Formula & Space group & Case & Functional & Atomic volume [Å^3/atom] \\
\hline
Ni4Be5P & R-3m & - & r2SCAN meta-GGA & 9.0 \\
V2AlB2 & Cmmm & spin-unpolarized & r2SCAN meta-GGA & 10.2 \\
Pd2Au7In3 & P4/mmm & - & r2SCAN meta-GGA & 17.8 \\
Rh4CuAl3 & Im-3m & - & r2SCAN meta-GGA & 13.0 \\